DFT results

ordered Mg$_{0.5}$Zn$_{0.5}$O (space group R-3m, rhombohedral)
functional: RPBE
mean atomic volume: 10.2 Å³ per atom

GeSi$_{2}$ (space group Cm, monoclinic), (001) in-plane biaxial strain of +1.5%
functional: GFN1-xTB (tight binding)
mean atomic volume: 23.1 Å³ per atom

ordered Hg$_{0.5}$Zn$_{0.5}$Te (space group P3m1, trigonal)
functional: Stillinger-Weber (force field)
mean atomic volume: 30.9 Å³ per atom

GaAl$_{2}$P$_{3}$ (space group P3m1, trigonal)
functional: PET-MAD-S 1.6 (machine-learned potential)
mean atomic volume: 20.4 Å³ per atom